DFT results

Calculations on gaseous SnH(NMe2) (name: (dimethylamido)hydridotin) with ωB97M-V//ωB97X-D3(BJ) yield a Sn 5p contribution to the orbital from which the electron is removed in vertical ionisation of 48 %, a Sn 5s contribution to the orbital from which the electron is removed in vertical ionisation of 24 %, a H 1s contribution to the orbital from which the electron is removed in vertical ionisation of 20 % and a √⟨r²⟩ of the orbital emptied upon vertical ionization of 1.8 angstrom.